Formula & System & Theory & Remark & Most stable charge state for E$_F$ at the bixbyite In$_2$O$_3$ VBM [e] & Energetically favored defect charge for a Fermi energy at the bottom of the bixbyite In$_2$O$_3$ conduction band [e] \\
\hline
amorphous Al$_2$O$_3$/bixbyite In$_2$O$_3$(001) interface with one nearby O atom replaced by C & site in bixbyite In$_2$O$_3$, depth 6.2 Å, origin at interface 1 & HSE06 & one site in one model; shallow levels aren't counted; includes a wider rearrangement of the stack; its depth differs with its charge & 6 & 2 \\